Calculated properties

We ran LC-ωPBE-D3(BJ)/SMD//B3LYP-D4 with no outer waters on [Ga(H2O)6]³⁺ + C7H5N2⁻ ⇌ [Ga(C7H6N2)(OH)(H2O)4]²⁺ + H2O in water (ligand, in any protonation state: benzimidazole) (remark: the same calculation in ωB97M-V/SMD missed its lab check; the method's mean absolute error on like measurements is 10.4 log units) and found that its log10 of the binding constant at 25 °C is 26.3.